Computed values

Formula; Symmetry; Case; Method; Remark; Result
[Ti(HPO4)(OH)3(H2O)2]⁻(aq); -; "distorted octahedral, singlet, ligand bound by 1 phosphoryl O, protonated at phosphoryl O; ligand, in any protonation state: phosphate"; B3LYP-D4/C-PCM with no outer waters; -; highest harmonic vibrational frequency 3808 cm⁻¹
reaction CH3NH2* → CH3NH* + H* on Si-terminated ZrSi2(021) (axes c < a < b); -; -; rev-vdW-DF2; -; "N-H separation at the saddle point for the dissociating bond 1.38 angstrom; ν_imag of the transition state (magnitude, slab frozen) 1267 cm⁻¹; total net Bader charge of the adsorbed species in the TS geometry -0.44 e; ZPE correction to E_a,fwd -0.18 eV"
melt-quenched amorphous InGaZnO4 (quench rate 3 K/ps); -; "Ga atom (bonded to 4 O; 3.30 Å from the defect) at an O vacancy holding one H (charge -1; as H on metal; the missing O was bonded to 1 In, 1 Ga and 2 Zn; nearest metals Zn at 1.6 Å, Zn at 1.9 Å, Ga at 2.2 Å, In at 2.6 Å and Ga at 3.0 Å)"; LAK on r2SCAN geometries; "such values missed their lab check; a learned potential made the glass; metals trap two of the electrons, and in HSE06 such forms are almost never as stable as charge +1"; ⁷¹Ga quadrupole coupling C_Q (eQV_zz/h) 22.4 MHz
α-quartz SiO2; P3221; vacancy of Si next to interstitial H, charge -2, spin 1/2, about C1 symmetry, nucleus: H with 1 O at 1.07 Å, part of the defect, 2.52 Å from the atom with the most spin; DFT-HSE06; -; "A_iso(¹H) 0.21 MHz; axial component b of the ¹H hyperfine tensor (with A∥ = a + 2b) 4.79 MHz; Voronoi spin population of the atom 0.002 electrons"
SiI3/t-WSi2(112) (Si-terminated); -; -; rev-vdW-DF2; -; "adsorbate net charge from Bader charge analysis -0.26 e; adsorption-induced work function shift Δφ for a surface area of 1.24 nm² per adsorbate 0.25 eV; highest harmonic vibrational frequency of the adsorbate 372 cm⁻¹"
third intermediate in the aqueous cleavage of the Hf-O bond of Hf(OH)3-OHf(OH)3 (a cluster model of HfO2) by HF2⁻; -; "no further explicit waters, etchant at 1 mol/L, a path on which the metal first binds the new group; at this point: with the bond whole and a new group other than water on the metal"; B3LYP-D4/C-PCM; a structure keeps a stray imaginary mode; length of the Hf–O bond to the leaving group 2.164 angstrom
reaction Ru(cyclo[C(CH(CH3)2)CHCHC(CH2)CHCH])(chd)* → Ru(chd)* + cyclo[C(CH(CH3)2)CHCHC(CH2)CHCH]* on Ru(0001); -; chd: 1,3-cyclohexadiene; optB88-vdW//rev-vdW-DF2; the same calculation in rev-vdW-DF2 missed its lab check; transition-state energy relative to the adsorbed reactant 0.63 eV
amorphous ternary oxide containing indium and gallium in a mole ratio of 1 to 1; -; Ga atom (bonded to 4 O at 1.84 to 1.85 Å), defect-free, melt-quenched sample 3; LAK on r2SCAN geometries; "such values missed their lab check; a learned potential made the glass"; ⁷¹Ga quadrupole coupling C_Q (eQV_zz/h) -12.1 MHz
hydroxylated monoclinic HfO2(001), with 7.6 bridging OH per nm²; -; etch step HBr(g) → Br (on 1 Hf) + H (on 1 O) (HBr splitting its H-Br bond, starting over Hf and O), 1.06 nm² cell; HSE06-D3(BJ)//r2SCAN+rVV10; not checked against measurements; reaction energy from the separated reactants to the product -1.76 eV
O-vacancy defect near the interface between Si4O5N2 and Si(001); -; 4.7 Å into the amorphous Si4O5N2 from interface 1, total charge 0, reaction: among the atoms of Si-Si + H2, a step that breaks H-H and forms Si-H and Si-H; r2SCAN+rVV10; "one path at one site in one model; a more direct path may be much lower; may include a change elsewhere in the stack; not checked against measurements"; apparent reaction barrier measured from the isolated neutral site and gaseous H2 1.20 eV
gas-phase dissociative electron attachment e⁻ + MoO(NMe2) → MoO + NMe2⁻; -; -; B2GP-PLYP-D3(BJ)//ωB97X-D3(BJ); not checked against measurements; thermodynamic threshold (T = 0 K) 3.31 eV
α-Al2O3; R-3c; F on O's site next to N on O's site, in its lowest form at each charge; DFT-HSE06; "the supercell may bias an open shell's anisotropy; not checked against measurements"; "lowest principal value of the force dipole tensor at defect charge q = +1, Fermi level at the top of the valence band (positive when it dilates the crystal) -0.6 eV; intermediate principal value of the force dipole tensor (elastic dipole, positive for dilation of the crystal) in the +1 charge state, E_F at the valence band top 6.7 eV; highest principal component of the elastic dipole tensor, P_max (charge state +1, Fermi level at the valence band maximum, positive for expansion of the host) 12.7 eV"
La11Ni4In9; Cmmm; r2SCAN structure, axes c < a < b; LAK + Boltzmann transport with a constant mean free path; not checked against measurements; "three-axis-averaged transverse orbital Δρ/ρ(0) at Bℓ = 100 T nm (ℓ the mean free path) 5.0 %; three-axis-averaged transverse orbital Δρ/ρ(0) at Bℓ = 1000 T nm (ℓ the mean free path) 110 %; longitudinal orbital magnetoresistance Δρ/ρ at Bℓ = 100 T nm, averaged over three axes 2.1 %; longitudinal orbital magnetoresistance Δρ/ρ at Bℓ = 1000 T nm, averaged over three axes 23 %"
CH3Cl* → CH3* + Cl* on Ni/Si-terminated NiSi(111); -; -; harmonic transition-state theory on RPBE//rev-vdW-DF2; the reactant is unbound in this method, so this means little; "base-10 logarithm of the forward reaction rate constant in s⁻¹ at 200 °C 8.9; base-10 logarithm of the forward reaction rate constant in s⁻¹ at 300 °C 9.7; base-10 logarithm of the forward reaction rate constant in s⁻¹ at 400 °C 10.2"
amorphous In-Ga-Zn oxide (In:Ga:Zn = 5:1:3); -; "Zn atom (bonded to 4 O; 3.83 Å from the defect) at an O vacancy (charge +2; the missing O was bonded to 2 In and 2 Zn; nearest metals Zn at 2.3 Å, In at 2.6 Å, Zn at 2.8 Å, In at 2.8 Å and Ga at 3.1 Å)"; DFT-r2SCAN; "such values missed their lab check; a learned potential made the glass; includes a lasting rearrangement of the glass"; "C_Q (e²qQ/h) of ⁶⁷Zn -29.6 MHz; quadrupolar asymmetry 0.23"
clean silicon (001) surface with a 2×1 reconstruction; -; reaction Sb (adatom) + Si (top layer) → Sb (top layer) + Si (adatom) (an adatom's exchange into the top layer), slab model with a 2.36 nm² lateral cell; HSE06-D3(BJ)//r2SCAN+rVV10; "not checked against measurements; a bare dimer is flat rather than buckled in some state"; E_rxn to the product, at the best site located -0.34 eV